First-principles data

We ran optPBE-vdW on I_Se (6-fold site) in SrCaMnSe3 (space group Cmcm, no. 63) (1 in 18) (remark: not the ground state; doubtful: it includes the strain energy of another functional's geometry) and found that its substitution energy is 1.29 eV.